{"formula": "ScIr7", "sg": "Fm-3m", "xc": "r2SCAN", "shear modulus μ [GPa]": 201, "E-modulus [GPa]": 499}
{"formula": "PmCuO2", "sg": "R-3m", "xc": "r2SCAN", "ΔH_f [eV per atom]": -2.49}
{"formula": "Ir2Sn3", "sg": "P63/mmc, no. 194", "xc": "r2SCAN", "crystallographic density D_x [g/cc]": 11.92, "formation energy with respect to competing phases [meV/atom]": 21, "cohesive energy per atom [eV per atom]": 5.07, "total density of states (TDOS) at E_F [per eV per atom]": 0.32}
{"formula": "Ti5Ru2O2", "sg": "I4/mmm, no. 139", "xc": "r2SCAN", "ΔH_f [eV per atom]": -1.62}
{"formula": "RbKSi2", "sg": "I41/acd, no. 142", "xc": "HSE06", "calculated min. direct gap [eV]": 1.95}
{"formula": "(CO2)(PF5)2", "sg": "R-3m, no. 166", "xc": "r2SCAN", "electronic dielectric permittivity ε_el (r2SCAN meta-GGA)": 1.81}
{"formula": "NaGaO2", "sg": "Pnma, no. 62", "case": "(101) surface", "xc": "r2SCAN+rVV10", "ionization potential (IP) [eV]": 4.07}
{"formula": "RaBa3SrO(O2)4", "sg": "P4/nmm", "case": "(001) surface", "xc": "HSE06, with the vacuum from r2SCAN", "HSE06 ionisation potential (IP) for the lowest-energy facet [eV]": 5.27}
{"formula": "LiBeAl3Si33C36", "sg": "Cm, no. 8", "xc": "r2SCANh", "calculated band gap [eV]": 3.05}
{"formula": "CaCu5-type LaCu5", "xc": "r2SCAN", "crystallographic density D_x [g/cc]": 8.13, "formation energy with respect to competing phases [meV/atom]": -13, "cohesive energy per atom [eV per atom]": 4.04, "total density of states (TDOS) at E_F [per eV per atom]": 0.62}
{"formula": "TaIr3Al2", "sg": "Pmma", "xc": "r2SCAN", "calculated band gap [eV]": 0.00}
{"formula": "Ni3ReTe8", "sg": "P-3m1, no. 164", "case": "(0001) surface, slab: large", "xc": "BEEF-vdW, on RPBE's structures", "adsorption energy ΔE_H calculated with the BEEF-vdW functional [eV]": 0.09, "adsorption energy ΔE_S calculated with the BEEF-vdW functional [eV]": 0.10, "E_ads(H) − E_ads(S) (BEEF-vdW) [eV]": 0.00}
{"formula": "Zn2ScSbO6", "sg": "R3, no. 146", "xc": "r2SCAN", "ΔH_f [eV per atom]": -2.18}
{"formula": "Ag16Cd7PdSi8Se24S8", "sg": "Cm", "xc": "HSEsol", "calculated band-gap energy (incl. SOC) [eV]": 0.67, "crystallographic density D_x [g/cc]": 5.43, "formation energy with respect to competing phases [meV/atom]": 43}
{"formula": "Na3Cd2SbO6", "sg": "C2/c, no. 15", "xc": "r2SCAN", "magnetic moment per atom [μ_B/atom]": 0.00}
{"formula": "NdTbGaAlO6", "sg": "P-1, no. 2", "xc": "r2SCAN", "remark": "without LO-TO splitting", "highest Γ-point phonon frequency [1/cm]": 721}